Computed values

revTPSS predicts that tetragonal TaNi₃Al₂ [P4/mmm, no. 123] has an average volume per atom of 12.4 Å^3/atom. B3PW91 predicts that double perovskite Ba₂ScSbO₆ has an average volume per atom of 13.9 Å^3/atom. PET-OMat-S (machine-learned potential) predicts that hexagonal Mg₃Sc₃Cu₂ [P6̄2m, no. 189] has an average volume per atom of 20.2 Å^3/atom. rVV10 predicts that SnGeSe3 [R-3] has an average volume per atom of 26.8 Å^3/atom. MACE-MPA-0 (machine-learned potential) predicts that hexagonal Li₅Ni [P6̄2m, no. 189] has an average volume per atom of 15.8 Å^3/atom. HSE06 gives tetragonal YCu₆Sb [P4/mmm, no. 123] an average volume per atom of 15.8 Å^3/atom. PET-OMAD-S (machine-learned potential) predicts that ZnAg3 [Pm-3m] has an average volume per atom of 15.9 Å^3/atom. r2SCAN predicts that monoclinic ordered Sn₀.₂Si₀.₄Ge₀.₄ [Cm, no. 8] has an average volume per atom of 23.8 Å^3/atom.